DFT results

Q: What does EAM (force field) give for tetragonal TiW4 [I4/m]?
A: The C44 is 140.0 GPa, the Poisson's ratio (Voigt–Reuss–Hill average) is 0.277, the longitudinal acoustic velocity (polycrystalline average) is 5.099 km s⁻¹, the aggregate shear-wave velocity V_S is 2.834 km s⁻¹ and the θ_D from the mean sound velocity is 371.5 K.

Task: estimate the HSE result for the (10-10) face of hexagonal AuRhO2 [P6_3/mmc] (thickness t = 5.3 Å).
Answer: specific surface energy 1.11 J m-2

Task: estimate the HSE result for the (100) surface of Cs2ZnSnTe4 [I-42m] (4.5 Å film).
Answer: calculated bandgap 2.30 eV

Task: estimate the GGA-PBEsol result for tetragonal Ta2Co2Al [P4/mbm].
Answer: density of states N(E) averaged over approximately E_F ± 0.4 eV 0.605 states/eV per atom

Q: What does GGA-PBEsol give for cubic KNaLiRhH6 [F-43m]?
A: The conduction-band effective mass is 0.64 m_e.

Q: What does SevenNet-0 (machine-learned potential) give for hexagonal Mn4NiAuN2 [P-6m2]?
A: The shear modulus (VRH average) is 35.74 GPa, the Young's modulus (Voigt–Reuss–Hill average) is 97.59 GPa, the C11 is 199.0 GPa, the C12 is 112.3 GPa, the C13 is 93.79 GPa and the C33 is 128.6 GPa.

Task: estimate the BEEF-vdW result for Nb3B4 [C2/m].
Answer: density of states N(E) averaged over approximately E_F ± 0.4 eV 0.306 states/eV per atom

Q: What does r²SCAN give for the (100) face of orthorhombic YNiAl2 [Cmmm] (thickness t = 6.2 Å)?
A: The density of states N(E) averaged over approximately E_F ± 0.2 eV is 0.710 states/eV per atom.

Q: What does GGA-PBEsol give for the (010) face of orthorhombic V4NiGa [Cmmm] (thickness t = 18.6 Å)?
A: The density of states N(E) averaged over approximately E_F ± 0.2 eV is 1.008 states/eV per atom.

Task: estimate the rVV10 result for an atomically thin sheet of monoclinic PtV2Se6 [C2/m] (1-layer).
Answer: electron work function 5.43 eV

Task: estimate the GGA-PBEsol result for the (100) face of orthorhombic MoPd2 [Cmcm] (thickness t = 4.1 Å).
Answer: electron work function 5.31 eV

Task: estimate the HSE result for the (11-20) surface of LaZnSi [P63/mmc] (4.2 Å film).
Answer: calculated bandgap 0.00 eV

Q: What does GGA-PBEsol give for the (11-20) face of trigonal LaSnSbO6 [P312] (thickness t = 5.3 Å)?
A: The electron affinity χ is 4.75 eV.

Q: What does r²SCAN give for a substitutional Cr impurity at the vanadium site (Cr_V) in orthorhombic TiVO4 [Pca2_1] (Cr doping level: 25%) (remark: doubtful: the cells may differ in a second way, such as a distortion that only some of them made, so their differences needn't come from the stated change)?
A: The calculated max. energy gap near E_F is 0.805 eV and the calculated electronic gap between occupied and empty levels is 0.391 eV.

Q: What does MACE-MPA-0 (machine-learned potential) give for a neutral Al-on-P antisite (Al_P) in orthorhombic In2Al2PAs3 [Amm2] (pure-element reservoirs, 32-atom supercell)?
A: The E_form is 2.11 eV.

Task: estimate the GGA-PBEsol result for the (11-20) face of hexagonal Ti4AuZnC2 [P-6m2] (thickness t = 4.5 Å).
Answer: specific surface energy 2.33 J m-2

Task: estimate the r²SCAN+SOC result for a neutral Ag vacancy (V_Ag) in rhombohedral Ag2TcI6 [R-3] (pure-element reservoirs, 36-atom supercell) (remark: doubtful: it includes the strain energy of another functional's geometry).
Answer: E_form 0.35 eV

Task: estimate the r²SCAN+SOC result for a substitutional Hf impurity at the Ta site (Hf_Ta) (12-fold site) in rhombohedral Ta7Cu6 [R-3m] (1 in every 28 substituted) (remark: doubtful: it includes the strain energy of another functional's geometry).
Answer: substitutional energy 0.06 eV

Task: estimate the GGA-PBEsol result for the (110) face of cubic IrPdCuGa [F-43m] (thickness t = 6.3 Å).
Answer: density of states N(E) averaged over approximately E_F ± 0.2 eV 0.817 states/eV per atom

Task: estimate the HSE result for monoclinic Rb2ThPbS4 [P2/m].
Answer: lattice parameter a 7.439 Å, b 4.265 Å and unit-cell parameter c 8.008 Å

Task: estimate the HSE result for the (110) face of Heusler ScPt2In (thickness t = 9.2 Å).
Answer: density of states N(E) averaged over approximately E_F ± 0.2 eV 0.288 states/eV per atom

Q: What does HSE give for the (10-10) face of hexagonal Hf2CrB6 [P6/mmm] (thickness t = 18.4 Å)?
A: The density of states N(E) averaged over approximately E_F ± 0.2 eV is 0.180 states/eV per atom, the spin polarization near E_F is -7.49 % and the largest single-site spin moment (m_max) is 2.705 Bohr magnetons.

Q: What does HSE give for In substituting for Pd in PtPd3Ga4 [R3] (1 in 12)?
A: The density of states N(E) averaged over approximately E_F ± 0.4 eV is 0.150 states/eV per atom.

Task: estimate the r²SCAN result for a substitutional Ge impurity at the Co site (Ge_Co) in A15 V3Co (1 in every 8 substituted).
Answer: substitutional energy -0.46 eV